{"compound": "HfTeS", "system": "isolated sheet", "method": "HSE06", "remark": "doubtful: the step to a band edge, which was taken from another method's bands, may not hold here", "work function [eV]": 4.92}
{"compound": "Pb4Hf3ZrO12", "space_group": "I4mm", "method": "PBEsol", "volume [Å³/atom]": 14.1}
{"compound": "1T-TiSe2", "space_group": "P-3m1", "method": "SCAN", "remark": "doubtful: it includes the strain energy of another functional's geometry", "formation energy [eV/atom]": -1.26}
{"compound": "CSi3", "space_group": "R3m", "method": "PBE", "density of states within about 0.2 eV of the Fermi level [states/eV per atom]": 0.186, "mean Fermi velocity [10⁵ m/s]": 6.389}
{"compound": "Cd2SeTe", "space_group": "P-4m2", "system": "substitutional antimony on the tellurium site (SbTe), 25% Sb doping", "method": "LDA", "lattice constant a [Å]": 4.318, "mean distance from the doped site to its 4 nearest neighbours [Å]": 2.719, "change in volume per atom [%]": -0.489}
{"compound": "NbVO5", "space_group": "Cm", "system": "substitutional hafnium on the niobium site (Hf_Nb), substitution level 1/4", "method": "r2SCAN+rVV10", "net spin moment of the cell [μB]": 1, "largest spin moment on one atom [μB]": 0.723}
{"compound": "CsAg2I3", "space_group": "Cmcm", "system": "neutral I-on-Ag antisite, 24-atom cell", "method": "PBEsol", "mean outward shift of the defect site's first shell of neighbours [Å]": 0.147, "largest shift of a host atom [Å]": 0.515}
{"compound": "Mg7ZnO8", "space_group": "P2/m", "system": "Cl substituting for O (site 4 of 4), 12.5% Cl", "method": "r2SCAN", "lattice constant a [Å]": 5.344, "lattice constant b [Å]": 3.009, "lattice constant c [Å]": 11.13, "mean distance from the doped site to its 6 nearest neighbours [Å]": 2.680, "change in volume per atom [%]": 19.20}
{"compound": "MgZnSe2", "space_group": "P3m1", "method": "HSE06@PBE", "calculated widest gap near the Fermi level [eV]": 2.680, "calculated gap between filled and empty levels [eV]": 2.680}
{"compound": "Nb4CN4", "space_group": "I4/m", "method": "PET-OMat-S (machine-learned potential)", "elastic constant C44 [GPa]": 105.6, "highest zone-centre vibration of the computed cell [cm⁻¹]": 722.5, "energy of mixing from Nb4N5 and Nb4C5 in the I4/m structure [meV/atom]": 6.259, "Poisson's ratio (Hill average)": 0.288, "longitudinal speed of sound in a polycrystal [km/s]": 7.309, "transverse speed of sound in a polycrystal [km/s]": 3.987}
{"compound": "magnesium plumbide (Mg2Pb)", "space_group": "P-3m1", "system": "(10-10) surface plane, 11.7 Å thin film", "method": "PBEsol", "work function [eV]": 3.63}
{"compound": "SnZnSe2", "space_group": "R3m", "system": "isolated sheet, 1L", "method": "revPBE+D3(BJ)", "calculated smallest direct gap [eV]": 1.373}